| compound | system | functional | shortest C–Zr distance between the molecule and the surface (C in the molecule, Zr in the surface) [Å] | vertical distance of the precursor's Ru above the undisturbed layer's highest heavy atom [Å] | Q_Bader(adsorbate) [e] |
|---|---|---|---|---|---|
| hydroxylated monoclinic ZrO2(-111), with 4.5 bridging OH per nm² | bis(ethylcyclopentadienyl)ruthenium adsorbed on a full inhibitor layer of acetic acid (bound by AcOH + OH* → C2H3O2* + H2O; 4.5 per nm²), less one molecule per cell,, 1.33 nm² cell | r²SCAN+rVV10 | 2.99 | 1.0 | 0.03 |